DFT results

According to r2SCAN with a full core hole, an O atom (neighbours Zn at 1.89 Å (which has 4 O), Zn at 1.94 Å (4 O), Ga at 2.01 Å (5 O), In at 2.34 Å (6 O)) in amorphous form of InGaZnO4 (defect-free, quenched sample 2, 1 eV broadening, energy scale calibrated to ZnO's measured peak) (remark: such values missed their lab check; a learned potential made the glass) has an O K-edge onset energy (σ = 0.25 Mb) of 532.43 eV, an O K-edge XAS centroid (528–548 eV) of 538.81 eV, an oxygen K-edge absorption peak energy (1st of 3 peaks) of 534.0 eV, an energy of the 2nd of 3 peaks in the O K-edge XANES of 538.0 eV and a position of the 3rd of 3 oxygen K-edge X-ray absorption peaks of 544.0 eV.